MoS$_3$Se$_3$W$_2$, ultrathin sheet by r2SCAN (remark: doubtful) => electron affinity 4.21 eV
Cu$_2$LiS$_4$V (space group No. 111) by LAK => formation energy per atom -0.98 eV/atom
pyrite-type Bi$_2$Pt, (001) facet, 10.1 Å film by PBEsol => electronic DOS in a window of about ±0.2 eV centered on the Fermi energy 0.443 states/eV per atom
AlGa$_3$P$_4$ (space group No. 25), neutral Al-on-P antisite (Al$_{P}$) (next to 4 Ga), 32-atom cell by PBEsol (remark: doubtful: the moment doesn't fit the electron count, so bands are partly filled on this k-mesh) => net spin magnetic moment per cell 0.888 μB, maximum site-projected spin moment 0.067 μB